1. tetragonal Zr₂Zn (I4/mmm, #139): rev-vdW-DF2 (remark: has imaginary modes) nearest-neighbor Zn-Zn distance 3.281 Å, nearest Zn–Zr separation 2.910 Å, nearest-neighbor Zr-Zr distance 3.129 Å
2. gas-phase reaction SiF4(NHMe2) → SiF4 + HNMe2: a collision-limit estimate on ωB97M-V//PBE0-D3(BJ) (remark: not checked against measurements) log10 of an upper bound on the high-pressure rate constant in s⁻¹ at 200 °C 12.1
3. amorphous Si₃N₄ film surface with NH₂ and NH site densities of 4.3 and 4.3 nm⁻², respectively, reaction [C4H8O]* + Ru(tmm)(CO)3 → [C4H8O]Ru(tmm)(CO)2* + CO (Ru(tmm)(CO)3 = tricarbonyl(trimethylenemethane)ruthenium) at a full inhibitor layer of butanal (bound by butanal → C4H8O*; 0.9 per nm²), 1.16 nm² cell: HSE06-D3(BJ)//r2SCAN+rVV10 (remark: not checked against measurements; a spectator ligand has slipped on or left its metal; its edge-sharing tetrahedra may be unusually reactive; one patch of a glass that a learned potential made; the slab has a lower form) energy of the transition state with respect to the separated reactants 2.18 eV, activation barrier from the adsorbed state 3.00 eV, ΔE_rxn (separated reactants → adsorbed products) 2.02 eV, reaction energy to the fully separated products, referenced to the separated reactants 2.02 eV
4. gaseous RuH2(CO), name: carbonyldihydridoruthenium: ωB97M-V//ωB97X-D3(BJ) Ru 4d contribution to the orbital occupied by the extra electron at the optimized anion geometry 99 %, root-mean-square orbital radius r_rms of the excess electron (relaxed anion) 1.1 Å
5. clean Mo(110), reaction [C2H3N3]* + Mo(CO)6 → [C2H3N3]Mo(CO)5* + CO at a full inhibitor layer of 1,2,4-triazole (bound by triazole → C2H3N3*; 2.6 per nm²), 1.54 nm² cell: optB88-vdW//r2SCAN+rVV10 (remark: not checked against measurements) ΔE_rxn (separated reactants → adsorbed products) -1.51 eV, reaction energy to the fully separated products, referenced to the separated reactants -0.11 eV
6. amorphous indium gallium zinc oxide with an atomic ratio of In:Ga:Zn = 2:1:1, Ga atom (bonded to 5 O; 2.60 Å from the defect) at interstitial H (charge -1; as a hydroxyl; nearest metals Ga at 2.4 Å, Zn at 2.6 Å, Ga at 2.6 Å, Ga at 2.6 Å and In at 2.9 Å): r²SCAN (remark: such values missed their lab check; a learned potential made the glass; the structure isn't a minimum in HSE06; metals trap two of the electrons, and in HSE06 such forms are almost never as stable as charge +1; includes a lasting rearrangement of the glass) ⁷¹Ga quadrupolar coupling constant C_Q -5.2 MHz, asymmetry parameter of the nuclear quadrupole interaction 0.74
7. cubic Sc2O3 (Ia-3), interstitial Al: r2SCAN with HSE06 band edges (remark: a lower state may be missing) zero-phonon line for hole capture in charge state 0 4.55 eV, E_rel (h⁺ capture at q = 0) 0.86 eV, mean phonon energy E_ph for capture of a hole by the 0 charge state 63 meV, Huang–Rhys factor S (lower bound, hole capture, q = 0) 13.6, classical nonradiative hole-trapping barrier (defect charge 0 before capture) 3.98 eV, emission bandwidth at 300 K for hole capture by a center of charge 0 0.60 eV
8. wurtzite GaN, vacancy-Fe pair (V_N–Fe_Ga), charge +2, spin 2, about Cs symmetry, nucleus: Fe with 3 N at 1.93 Å, part of the defect and with the most spin: PBEsol on HSE06 geometries (remark: transition-metal guests' couplings missed their lab check; the orbital term is left out, and may be large) isotropic ⁵⁷Fe hyperfine coupling constant A_iso -9.54 MHz, ⁵⁷Fe dipolar hyperfine parameter A_dip (A∥ = A_iso + 2A_dip) -2.88 MHz
9. Ir(111), with a quarter layer of O in fcc hollows (2×2), etch step *Ir + *OH + HCl(g) → *Ir-Cl + H2O(g) (HCl turning OH into H2O; once the site has reacted with 1 HCl), 1.02 nm² cell: r2SCAN+rVV10 (remark: not checked against measurements) energy of the separated products relative to the separated reactants -0.86 eV, ΔE_rxn (separated reactants → separated products, most favourable site found) -1.07 eV, reaction energy before product desorption, relative to the separated reactants -1.99 eV
10. amorphous HfO₂ with 6.7 OH/nm², tricarbonyl(trimethylenemethane)ruthenium adsorbed on a full inhibitor layer of (dimethylamino)trimethylsilane (bound by SiMe3(NMe2) + H* → SiC3H9* + C2H7N; 2.5 per nm²), 1.19 nm² cell, gas at 10 Pa: transition-state theory on rev-vdW-DF2//r2SCAN+rVV10 (remark: not checked against measurements; one patch of a glass that a learned potential made; with estimated vibrations) log10(θ) at adsorption-desorption equilibrium for the intact molecule, 250 °C, reactions ignored -9.0
11. GaSb (F-43m), Si on Ga's site at the coherent twin boundary on (111), a rotation twin, charge +1: r²SCAN Bader charge on Si at the site closest to the fault plane 0.16 e, nearest-neighbour distance of Si at the site closest to the fault plane 2.626 Å, net atomic charge of Si from Bader analysis, far from the fault 0.17 e, Si nearest-neighbour distance far from the fault plane 2.625 Å
12. alpha-quartz SiO₂, N-Mg pair (N_O–Mg_Si), charge +2, spin 1/2, about C1 symmetry, nucleus: Mg with 4 O at 1.82 to 2.14 Å, part of the defect, 2.88 Å from the atom with the most spin: DD-PBE0 on HSE06 geometries (remark: the sign means little, as η is near 1) e²qQ/h for ²⁵Mg 17.1 MHz
13. interstitial hydrogen in amorphous indium gallium zinc oxide (In:Ga:Zn = 5:1:6): r²SCAN (remark: a learned potential made the glass; not checked against measurements; in r2SCAN it would probably ionise first at some sites) spread (1σ) over sites in the smallest single-hop diffusion barrier of H among the cations, charge state -1 0.37 eV
14. rutile GeO2 (P42/mnm), Pb on Ge's site: HSE r_min(Pb–O), charge state q = 0 2.06 Å, distance of the Pb atom from the lattice site, charge 0 0.00 Å
15. α-Al2O3 (R-3c), F on O's site next to a vacancy of Al, in its lowest form at each charge: HSE (remark: not checked against measurements) minimum eigenvalue of the elastic dipole tensor P(q = -2), electron chemical potential at the VBM (positive for a defect that expands the host) 1.8 eV, intermediate principal double-force moment of the defect (elastic dipole, positive = expansive), charge -2, Fermi level at the top of the valence band 10.1 eV, largest elastic dipole eigenvalue at charge -2, Fermi energy at the valence-band maximum (positive if the lattice expands) 11.6 eV
16. acetylacetone (enol) adsorbed on bare TiN(111), ending in Ti, coverage 1.08 per nm², intact: vdW-DF2 (remark: the same calculation in r2SCAN+rVV10 missed its lab check; at best metastable, as a reacted form is lower in r2SCAN+rVV10) adsorption energy E_ads (negative = exothermic) -3.40 eV